Calculated properties

According to PBEsol (partly with r2SCAN force constants) + T-matrix and Boltzmann transport, Cd incorporated on the Al sublattice (CdAl) in α-aluminum oxide (charge -1, no free-carrier scattering, 1e20 defects/cm³) (remark: the same calculation in r2SCAN missed its lab check on dopants that give free carriers; the defect's scattering is probably a little low) has a mean phonon-defect scattering rate from the force-constant change alone (2 THz) of 0.40 ns⁻¹, a mean phonon-defect scattering rate from the force-constant change alone (3 THz) of 2.2 ns⁻¹, a mean phonon-defect scattering rate from the force-constant change alone (4 THz) of 8.6 ns⁻¹, a mean phonon-defect scattering rate from the force-constant change alone (6 THz) of 100 ns⁻¹, a mean phonon-defect scattering rate from the force-constant change alone (8 THz) of 110 ns⁻¹ and a mean phonon-defect scattering rate from the force-constant change alone (12 THz) of 150 ns⁻¹.
At the transition-state theory on optB88-vdW//r2SCAN+rVV10 (no better than guessing on published processes) level, the initial uptake of (cyclopentadienyl)tris(dimethylamido)hafnium after the inhibitor hexafluoroacetylacetone (enol) (100 Pa; a layer with a one-molecule gap in each cell wherever it stays) on clean W(110) vs. amorphous SiO₂ with 4.1 OH/nm² (precursor at 10 Pa) (remark: r2SCAN+rVV10 missed its lab check on sticking probabilities; first steps on ideal surfaces, not a film's selectivity; one patch of a glass that a learned potential made; the slab has a lower form; this approach missed its lab check on selectivity; uptake on W(110) may be too high) shows a log10 of the uptake rate on W(110) over that on SiO2 (150 °C) of 0.0, a log10 of the uptake rate on W(110) over that on SiO2 (250 °C) of 0.0 and a log10 of the uptake rate on W(110) over that on SiO2 (350 °C) of -0.4.
At the DFT-r2SCAN level, ZnO (P63mc) with Zr on 2.78% of the Zn sites (1.2×10²¹ cm⁻³) (periodic array of neutral dopants, at the undoped r2SCAN lattice, no spin-orbit coupling) (remark: not checked against measurements) shows a Fermi level above the conduction band edge of 1.635 eV.
At the DFT-r2SCAN level, a free-standing 0.61 nm thick (111) film of CoSi2 (Fm-3m) (6 atomic layers, both faces Si-terminated and cut 0.77 Å above the next Co layer, with 8.2 O atoms/nm² adsorbed in an ordered layer on the top face) (remark: this method missed its lab check on elements' work functions) shows a work function (mean of the top and bottom faces) of 6.25 eV.
According to LAK on r2SCAN geometries, hexagonal SiC (4H, P6₃mc) with 3.0×10²¹ P atoms/cm³ occupying 6.25% of the Si positions (periodic array of neutral dopants, site beside 4 C (quasi-cubic), at the undoped r2SCAN lattice, site symmetry 3m, no spin-orbit coupling) (remark: not checked against measurements; another form is close in energy, and other methods may prefer it) has a shift on doping of the lowest level into which the conduction band edge splits of -0.283 eV, a spectral weight of the lowest level into which the conduction band edge splits of 31 %, a shift on doping of the second-lowest level into which the conduction band edge splits of -0.196 eV, a spectral weight of the second-lowest level into which the conduction band edge splits of 44 %, a shift on doping of the third-lowest level into which the conduction band edge splits of 0.065 eV and a spectral weight of the third-lowest level into which the conduction band edge splits of 22 %.
At the ωB97M-V//ωB97X-D3(BJ) level, the Ni⁺ + OH dissociation channel of gaseous Ni(OH)⁺ (remark: not checked against measurements; the double hybrid and the other functionals disagree) shows a dissociation energy at 0 K of 2.59 eV.
According to RPBE, Ni diffusion along the Σ5 (001) twist grain boundary in fcc Cu (remark: the same calculation in r2SCAN missed its lab check; may depend on the cell's width) has an energy of the Ni interstitial or interstitialcy above the most stable state of Ni there of 0.59 eV.
According to r2SCAN-D4//ωB97X-D3(BJ), the gas-phase dissociative ionization e⁻ + Si(CF3)Cl → Si(CF3) + Cl⁺ + 2 e⁻ (remark: not checked against measurements) has a thermochemical threshold energy at 0 K of 17.50 eV.
According to r2SCAN (VASP), interstitial Na atom at a coherent twin interface on the (111) plane of cubic gallium arsenide (F-43m) (a rotation twin, charge +1) has a Bader charge of Na (on the lowest site in the fault) of 0.8 e, a shortest Na-As distance (on the lowest site in the fault) of 2.740 Å, a Bader charge of Na (far from the fault) of 0.8 e and a shortest Na-Ga distance (far from the fault) of 2.640 Å.
According to harmonic transition-state theory on rev-vdW-DF2, the bond scission of adsorbed HCN that gives CN* and H* on ruthenium (0001) (remark: this method missed its lab check on barriers) has a log10 of the forward rate constant in s⁻¹ (200 °C) of 6.8, a log10 of the forward rate constant in s⁻¹ (300 °C) of 8.0, a log10 of the forward rate constant in s⁻¹ (400 °C) of 8.9, a log10 of the backward rate constant in s⁻¹ (300 °C, per site at unit coverages) of 5.9 and a log10 of the reaction probability per collision from the gas (300 °C) of 0.0.
At the r2SCAN+rVV10 level, a substrate-free HfO₂ film 5 cation layers thick, cut parallel to the (101) plane of the tetragonal P42/nmc crystal (indexed on a 3.6 × 3.6 × 5.2 Å cell, with 6 H2O taken up on each face per 45 Å² cell) (remark: not checked against measurements) shows a change from the bulk in the spacing between cation layers 1 and 2 (counted from the surface, mean of both faces) of 1.1 % and a change from the bulk in the spacing between cation layers 2 and 3 (counted from the surface, mean of both faces) of 0.6 %.
According to optB88-vdW on rev-vdW-DF2 geometries, an ordered monolayer of the phosphonic acid C4H11O3P (R-PO(OH)2 → RPO3* + H2, R = butyl) on bare Mo(110) (3.58 molecules per nm², 1 per cell) (remark: this kind of calculation missed its lab check; such changes were mostly too negative; noisy by about 0.05 eV) has a change in work function on coating of -1.83 eV.
At the DFT-r2SCAN level, an O atom (bonded to 3 In and 1 Ga; 3.69 Å from the defect) at interstitial H (charge +1; as a hydroxyl; nearest metals Ga at 2.5 Å, In at 2.7 Å, In at 3.0 Å, In at 3.3 Å and Zn at 3.5 Å) in amorphous indium gallium zinc oxide with an atomic ratio of In:Ga:Zn = 2:1:1 (remark: not checked against measurements; a learned potential made the glass; without the cell's charged background, about 0.2 eV higher per unit of positive charge; with the core hole its sign may differ) shows an initial-state O 1s binding-energy shift (relative to its element's mean in the defect-free film) of 0.26 eV and an initial-state O 1s binding-energy shift (relative to the same atom without the defect) of 0.06 eV.
At the PBE0-D3(BJ)//ωB97X-D3(BJ) level, the gas-phase dissociation InMe3(PMe3) → InMe3 + PMe3 (remark: not checked against measurements) shows a bond dissociation energy at 0 K of 0.78 eV.
At the r2SCAN-D4//ωB97X-D3(BJ) level, gaseous TiI3⁻ (triplet, anion of: titanium triiodide) (remark: the singlet is spin-contaminated, so the true gap is probably about twice this) shows an electronic energy of the singlet relative to the triplet of 0.36 eV.
According to scalar-relativistic Hartree-Fock, an isolated pair of neutral N and Cu atoms (lowest electronic state found, head-on collision, by centre-of-mass energy) (remark: not checked against measurements) has a distance of closest approach (at 3000 eV) of 0.2288 Å.
According to DFT-r2SCAN, the Σ3 (7 7 -11)/(-5 -5 13) [1-10] asymmetric tilt grain boundary in rhodium, fcc phase (remark: this method missed its lab check) has a grain boundary energy of 1.159 J/m² and an excess volume per area of 0.26 Å.
At the rev-vdW-DF2 level, Al(CH₃)₃ on the Al/Ni-terminated (110) surface of NiAl at an initial CH₂CHCH₂ coverage of 3.2 nm⁻² (0.94 nm² cell) (remark: this method missed its lab check on clean surfaces) shows an adsorption energy (negative if bound) of -0.61 eV.
According to r2SCAN+rVV10, HCl-modified wurtzite ZnO(10-10) (8.9 molecules/nm² adsorbed on the clean surface) (1.34 nm² cell) (remark: a rebuilt layer, which a real surface needn't reach) has a mean Bader charge (added Cl bonded to 2 Zn) of -0.59 e and a mean Cl-Zn bond length (added Cl bonded to 2 Zn) of 2.270 Å.
According to r2SCAN+rVV10, a surface Si atom (bonded to 3 Si, and to Br of the adsorbate; 0.3 Å below the adsorbate-free surface's top heavy atom; one of 2 alike) beside reacted Br2 (split into 2 × Br (on Si)) on bare Si(100) slab with p(2×2) dimer buckling (coverage 0.85 per nm²) (remark: other products may be lower) has a shortest bond length Si-Si of 2.36 Å, a longest bond length Si-Si of 2.42 Å and a bond length Si-Br (to the adsorbate) of 2.24 Å.
According to DFT-PBEsol, Naᵢ diffusion in 3C-silicon carbide (path: the lowest for long-range travel, charge +1) (remark: not checked against measurements) has a migration barrier of 1.86 eV, a migration volume (positive if pressure raises the barrier) of 1.0 Å³, a slope of the migration barrier with tensile biaxial strain in the (001) plane of -17 meV/%, a slope of the migration barrier with tensile strain under uniaxial stress along [110] (minimum over orientations) of -83 meV/% and a slope of the migration barrier with tensile strain under uniaxial stress along [110] (maximum over orientations) of 65 meV/%.
At the LAK on r2SCAN geometries level, an O atom (bonded to 2 In and 1 Zn at 1.92 to 2.14 Å) in amorphous InGaZnO4 of low density (5.24 g/cm³) (defect-free, quenched sample 7) (remark: such values missed their lab check; a learned potential made the glass) shows a quadrupole coupling C_Q of ¹⁷O of 4.10 MHz.
At the RPBE//rev-vdW-DF2 level, the reaction Sc(CH3C(CH2)CH3)Cp2* → ScCp2* + CH3C(CH2)CH3* on Al/Sc-terminated Al3Sc(111) (remark: this method puts whole depositions too far uphill) shows a reaction energy (each species adsorbed separately) of -0.38 eV.
At the B2GP-PLYP-D3(BJ)//ωB97X-D3(BJ) level, the gas-phase dissociative ionization e⁻ + InH(OH)2 → In(OH)2 + H⁺ + 2 e⁻ (remark: not checked against measurements) shows a thermochemical threshold energy at 0 K of 16.38 eV.
According to DFT-r2SCAN, an In atom (bonded to 5 O; 3.92 Å from the defect) at an O vacancy (charge +2; the missing O was bonded to 2 In and 1 Ga; nearest metals In at 2.1 Å, In at 2.2 Å, Ga at 2.2 Å, In at 3.2 Å and In at 3.9 Å) in amorphous indium gallium zinc oxide with an atomic ratio of In:Ga:Zn = 4:1:1 (remark: not checked against measurements; a learned potential made the glass; without the cell's charged background, about 0.2 eV higher per unit of positive charge; with the core hole its sign may differ) has an initial-state In 1s binding-energy shift (relative to its element's mean in the defect-free film) of 0.35 eV and an initial-state In 1s binding-energy shift (relative to the same atom without the defect) of 0.06 eV.
At the optB88-vdW//r2SCAN+rVV10 level, the reaction HexSH → C6H13S* + H* (by S-H scission, opening one of the surface's Si-N bonds; HexSH = hexanethiol) on amorphous Si3N4 with 4.3 NH2 and 4.3 NH per nm² (1.16 nm² cell) (remark: r2SCAN+rVV10 missed its lab check on barriers; its edge-sharing tetrahedra may be unusually reactive; one patch of a glass that a learned potential made; the slab has a lower form) shows an activation barrier (from the adsorbed state) of 0.77 eV and a transition-state energy (relative to the separated reactants) of -0.26 eV.
At the r2SCAN on r2SCAN+rVV10 geometries level, one Cl2 molecule in amorphous SiOCN with 11% H (modelled as Si40O40N18C10H14) (remark: not checked against measurements; the glass is a bond-switching model; for the intact gas, which may also react with the glass) shows a solution energy at the lowest site (from the free gas, negative if bound, median over 5 cells) of -0.29 eV.
According to r2SCAN on r2SCAN+rVV10 geometries, a surface Ti atom (bonded to 5 N, and to O of the adsorbate; 0.1 Å above the adsorbate-free surface's top heavy atom; one of 2 alike) beside intact adsorbed MoO2Cl2 on bare TiN(100) (coverage 0.86 per nm²) has a Bader charge of Ti (ground state) of 1.90 e and a Bader charge of Ti (with the core hole, counting its charge) of 1.55 e.
According to PBE0-D3(BJ)//ωB97M-V, the gas-phase reaction In(NEt2)3 + H2S → In(NEt2)2(SH) + HNEt2 (remark: not checked against measurements; the reactants first form a complex; the barrier from the reactants' complex may be much higher) has an activation enthalpy at 298 K (one step, from separated reactants) of -38.2 kJ/mol.
At the DFT-r2SCAN level, a Ga atom (bonded to 4 O; 2.63 Å from the defect) at interstitial H (charge -1; as H on metal; nearest metals Ga at 1.5 Å, Ga at 2.6 Å, Ga at 2.9 Å, In at 2.9 Å and In at 3.3 Å) in In-Ga-O in the amorphous phase (In:Ga at. ratio 2:1) (remark: such values missed their lab check; a learned potential made the glass; usually not the lowest form at this charge; includes a lasting rearrangement of the glass) shows a quadrupole coupling C_Q of ⁷¹Ga of 13.3 MHz and a field-gradient asymmetry η of 0.52.
At the ωB97M-V/SMD//B3LYP-D4 level, the fourth intermediate in the aqueous cleavage of the Hf-N bond of Hf(NH2)3-NHHf(NH2)3 (a cluster model of a nitrogen-rich nitride of Hf) by H3PO4 (3 further explicit waters, etchant at 1 mol/L, a path on which the metal first binds the new group; at this point: with the bond whole and a new group other than water on the metal) shows a Hf-N Wiberg bond order (bond to the leaving group) of 0.41, an intrinsic atomic orbital charge on the central Hf of 1.58 e and an intrinsic atomic orbital charge on the leaving N of -0.95 e.
According to r2SCAN+rVV10 on rescaled rev-vdW-DF2 geometries, one Mo atom filling a single Co vacancy 0.1 Å beneath the Co/Si-terminated (100) facet of CoSi (remark: the same calculation in rev-vdW-DF2 missed its lab check on pure metals; the slab may have a lower magnetic state; the clean slab may be magnetic) has a substitution energy (Mo taken from solid Mo, Co returned to ferromagnetic solid Co) of 1.06 eV.